Calculated properties

Calculations on the reaction P-O + HBr → P-Br + H-O of one molecule with one P-O bond in phosphosilicate glass with one P to eight Si (modelled as Si32P4O74) (at one 1.55 Å bond picked as typical, with the attacked P bonded to 4 O, and the leaving O to 1 P and 1 Si at an angle of 152° to the bond, in the product) with r2SCAN+rVV10 (remark: the glass is a bond-switching model) yield a Bader charge of the attacked P of 3.36 e, a Bader charge of the leaving O of -1.51 e, a Bader charge of the molecule's Br of -0.36 e and a Bader charge of the transferred H of 0.68 e.